DFT results

Crystal  Case  Theory  Remark  Coverage-induced shift of the transition-state energy from its clean-surface value, both relative to the gas phase [eV]
reaction MoO2(acac)2* → MoO(acac)2* + O* on Mo(321) precovered with 5.4 CH3 per nm²  1.67 nm² cell, acac: acetylacetonate  r2SCAN+rVV10//rev-vdW-DF2  the same calculation in rev-vdW-DF2 missed its lab check on clean surfaces' barriers; the barrier may be far too high, as the path may not begin at the reactant's lowest pose; the layer rearranges into a higher form than its reference, and a lower one may exist; the search may have missed a lower arrangement of the layer; the clean surface was searched harder than the layer; it binds differently on the clean surface  3.45
surface reaction Ir(acac)3(ads) → Ir(acac)2(ads) + acac(ads) on Ir(111) at an initial Si coverage of 7.4 nm⁻²  1.61 nm² cell, acac: acetylacetonate  r2SCAN+rVV10//rev-vdW-DF2  the same calculation in rev-vdW-DF2 missed its lab check on clean surfaces' barriers; the clean surface was searched harder than the layer; DFT didn't follow the whole path; the clean surface's value is doubtful  0.25